Q: What does revPBE give for monoclinic TaLaPb2O6 [C2/m]?
A: The hole conductivity effective mass (directional harmonic mean) is 0.919 m_e.

Q: What does DFT-PBEsol give for Mg2SnTiO6 [P4/mmm]?
A: The hole conductivity effective mass (directional harmonic mean) is 1.323 m_e.

Task: estimate the DFT-PBEsol result for CsKTeCl6 [F-43m] (+1% uniaxial strain along [110]) (remark: doubtful).
Answer: hole conductivity effective mass (directional harmonic mean) 2.463 m_e

Q: What does revPBE give for BePdF6 [R-3] (-3.6% biaxial strain in the (0001) plane, other dimensions held)?
A: The hole conductivity effective mass (directional harmonic mean) is 3.425 m_e.

Task: estimate the r2SCAN+D3(BJ) result for monoclinic PtHfSe4 [P2/m].
Answer: hole conductivity effective mass (directional harmonic mean) 0.380 m_e

Q: What does DFT-PBEsol give for tetragonal ordered In0.75Ga0.25Te [I422] (under biaxial strain of +4.5% in the (001) plane) (remark: doubtful: the gap is so narrow that the bands may be inverted)?
A: The hole conductivity effective mass (directional harmonic mean) is 0.447 m_e.

Q: What does DFT-PBE give for tetragonal Hf2Ba2N3F3 [P-4m2] (remark: doubtful)?
A: The hole conductivity effective mass (directional harmonic mean) is 1.158 m_e.

Task: estimate the PW91 result for KLiTaNbO6 [R3].
Answer: hole conductivity effective mass (directional harmonic mean) 1.536 m_e

Q: What does DFT (LDA) give for monoclinic ordered MgScAl0.5Ga0.5O4 [Pm] (uniaxial [100] strain of -0.8%) (remark: doubtful)?
A: The hole conductivity effective mass (directional harmonic mean) is 2.012 m_e.

Q: What does DFT-PBEsol give for rhombohedral lutetium sesquioxide [R-3c]?
A: The hole conductivity effective mass (directional harmonic mean) is 1.385 m_e.

Q: What does TPSS give for tetragonal ordered Li3OCl0.5Br0.5 [P4/mmm] (ε_biax = +2% in the (001) plane, all other strains zero) (remark: doubtful)?
A: The hole conductivity effective mass (directional harmonic mean) is 1.206 m_e.

Q: What does PBE+U give for orthorhombic titanium orthosilicate [Cmmm]?
A: The hole conductivity effective mass (directional harmonic mean) is 1.652 m_e.

Task: estimate the DFT-r2SCAN result for orthorhombic bismuth orthoniobate [Pnna] (applied [100]–[010] shear of +1.5%).
Answer: hole conductivity effective mass (directional harmonic mean) 2.630 m_e, strain energy 0.255 meV per atom and shear stress σs 0.400 GPa

Task: estimate the DFT-PBE result for Ge2SiN4 [Imma] (-3% biaxial strain in the (001) plane, other dimensions held).
Answer: hole conductivity effective mass (directional harmonic mean) 0.926 m_e and avg. in-plane stress (+ = tension) -19.20 GPa

Task: estimate the DFT-PBE result for trigonal SnSi5C6 [P3m1] (under biaxial strain of +2.25% in the (0001) plane).
Answer: hole conductivity effective mass (directional harmonic mean) 0.633 m_e and avg. in-plane stress (+ = tension) 10.20 GPa

Task: estimate the PBE+D3(BJ) result for trigonal ordered In0.75Ga0.25Se [P3m1].
Answer: hole conductivity effective mass (directional harmonic mean) 0.122 m_e

Task: estimate the DFT-PBEsol result for rhombohedral Al2GaB2N5 [R3m] (same cell size and shape as InAl2B2N5).
Answer: hole conductivity effective mass (directional harmonic mean) 0.637 m_e

Task: estimate the DFT-PBE result for rhombohedral ordered Mg0.6Zn0.4O [R-3m].
Answer: hole conductivity effective mass (directional harmonic mean) 1.173 m_e

Q: What does DFT-PBE give for cubic ordered Sn0.25Si0.75C [P-43m] (under biaxial strain of -0.5% in the (111) plane)?
A: The hole conductivity effective mass (directional harmonic mean) is 0.609 m_e, the strain energy is 0.943 meV per atom and the avg. in-plane stress (+ = tension) is -2.438 GPa.

Task: estimate the LAK result for α-quartz SiO2 [P3221] (-1% biaxial strain in the (0001) plane) (remark: doubtful).
Answer: hole conductivity effective mass (directional harmonic mean) 3.330 m_e

Q: What does mBJ give for In8Te2Se3S3 [Cm]?
A: The hole conductivity effective mass (directional harmonic mean) is 0.390 m_e.

Q: What does DFT-PBE give for vacancy-ordered double perovskite cesium titanium(IV) chloride (at 6 GPa) (remark: doubtful)?
A: The hole conductivity effective mass (directional harmonic mean) is 1.529 m_e.

Task: estimate the revPBE result for CdRh2O4 [Fd-3m].
Answer: hole conductivity effective mass (directional harmonic mean) 2.670 m_e

Task: estimate the rev-vdW-DF2 result for monoclinic Sn2ZnGeO4 [Cm] (at 2 GPa).
Answer: hole conductivity effective mass (directional harmonic mean) 2.139 m_e

Task: estimate the DFT-r2SCAN result for tetragonal KO4Cl [I4_1/a] (remark: doubtful).
Answer: hole conductivity effective mass (directional harmonic mean) 4.535 m_e

Task: estimate the WC result for monoclinic SnZrBa4O8 [C2/m] (remark: doubtful).
Answer: hole conductivity effective mass (directional harmonic mean) 1.792 m_e

Task: estimate the DFT (LDA) result for MoSeS [C2/m] (+1% biaxial strain in the (100) plane).
Answer: hole conductivity effective mass (directional harmonic mean) 0.739 m_e, strain energy 2.981 meV per atom and avg. in-plane stress (+ = tension) 2.560 GPa

Q: What does SCAN give for Sn5MgO6 [P4mm] (+2.25% biaxial strain in the (001) plane, other dimensions held)?
A: The hole conductivity effective mass (directional harmonic mean) is 1.450 m_e.

Task: estimate the DFT-PBEsol result for tetragonal ordered Ga0.25Al0.75N [P-4m2] (under biaxial strain of -1.2% in the (110) plane) (remark: doubtful).
Answer: hole conductivity effective mass (directional harmonic mean) 0.680 m_e

Q: What does DFT-r2SCAN give for YInAlGaO6 [R3] (-0.5% biaxial strain in the (0001) plane) (remark: doubtful)?
A: The hole conductivity effective mass (directional harmonic mean) is 2.295 m_e.

Task: estimate the DFT-r2SCAN result for orthorhombic Zr3GeO8 [Pmmm] (uniaxial [010] strain of +1%).
Answer: hole conductivity effective mass (directional harmonic mean) 2.128 m_e, strain energy 1.221 meV per atom and uniaxial stress σ (positive in tension) 3.537 GPa

Q: What does r2SCAN+D4 give for α-Bi2SeO5 (under biaxial strain of -1.5% in the (100) plane)?
A: The hole conductivity effective mass (directional harmonic mean) is 1.803 m_e.